Computed values

dititanium trisulfide (P21/m, monoclinic)
functional: r²SCAN
wavelength (dip in reflectance): 690 nm
reflectance (dip in reflectance): 28 %

Sc3Co8In (P3m1)
functional: r²SCAN
energy of formation: -0.23 eV per atom

C14H11NO4 (C2/c)
functional: r²SCAN+rVV10
electrons per atom (filled shells, C 2p): 2.6
band centre from the valence band top (filled shells, C 2p): -5.37 eV
electrons per atom (filled shells, H 1s): 0.6
band centre from the valence band top (filled shells, H 1s): -6.60 eV
electrons per atom (filled shells, O 2p): 4.5
band centre from the valence band top (filled shells, O 2p): -4.96 eV

Ag2SiSe3 (P21/c, monoclinic)
functional: HSE
theoretical band gap: 1.68 eV